Calculated properties

When CaAg2TiS4 (I-42m) is calculated with r²SCAN, the low-frequency dielectric constant is 10. When KH7C3O3 (C2/m, monoclinic) is calculated with r2SCAN and r2SCAN+rVV10, the low-frequency dielectric constant is 4. We ran r2SCAN and r2SCAN+rVV10 on La2Hf2O5Te2 (I4/mmm, tetragonal) and found that its low-frequency dielectric constant is 16. We ran r²SCAN on HgZnS2 (I-42d) and found that its low-frequency dielectric constant is 15. When Ag3NbSe2S2 (Cmm2) is calculated with r2SCAN and r2SCAN+rVV10, the low-frequency dielectric constant is 6. We ran r2SCAN and r2SCAN+rVV10 on BaAg2SnSe2S2 (C2, monoclinic) and found that its low-frequency dielectric constant is 13. We ran r2SCAN and HSE06 on La4MnOS6 (P6_3mc, hexagonal) and found that its low-frequency dielectric constant is 22. When YAgP2S6 (P-31c) is calculated with r2SCAN and r2SCAN+rVV10, the low-frequency dielectric constant is 9. We ran r²SCAN on scheelite-type LiBiF4 and found that its low-frequency dielectric constant is 19. When half-Heusler TmNiBi is calculated with r²SCAN, the low-frequency dielectric constant is 23. When 6H-Ba3LuRu2O9 is calculated with r2SCAN and HSE06, the low-frequency dielectric constant is 24. We ran r2SCAN+U and HSE06 on Cs2CrH4F10 (P2_1/c, monoclinic) and found that its low-frequency dielectric constant is 5. We ran r²SCAN on PbAl2S4 (Cccm, orthorhombic) and found that its low-frequency dielectric constant is 36. When Li2CrF6 (P2_1/c, monoclinic) is calculated with r2SCAN+U and HSE06, the low-frequency dielectric constant is 7. We ran r2SCAN+U and HSE06 on Ag3CrF6 (R-3c, rhombohedral) and found that its low-frequency dielectric constant is 7. We ran r²SCAN on Ca2YVO6 (P2_1/c, monoclinic) and found that its low-frequency dielectric constant is 96. When BaSr2CaS4 (P2/m, monoclinic) is calculated with r2SCAN and r2SCAN+rVV10, the low-frequency dielectric constant is 12. We ran r2SCAN and HSE06 on Gd2Zr2O7 (C2/m) and found that its low-frequency dielectric constant is 11. As measured, Gd2Zr2O7 (pyrochlore, Fd-3m) has a static permittivity of 33. We ran r2SCAN+U and HSE06 on ZnNi4O5 (C2/m, monoclinic) and found that its low-frequency dielectric constant is 13. We ran r2SCAN and r2SCAN+rVV10 on Ba3Sr3Sb4As2 (P-62m, hexagonal) and found that its low-frequency dielectric constant is 14. When WMo2S6 (P3m1, trigonal) is calculated with r2SCAN and r2SCAN+rVV10, the low-frequency dielectric constant is 11. When β-Ca3Al2N4 is calculated with r²SCAN, the low-frequency dielectric constant is 17. When Ag5(AsO4)Se (P4/nmm, tetragonal) is calculated with r²SCAN, the low-frequency dielectric constant is 14. We ran r²SCAN on ZnInPS (R3m, rhombohedral) and found that its low-frequency dielectric constant is 11.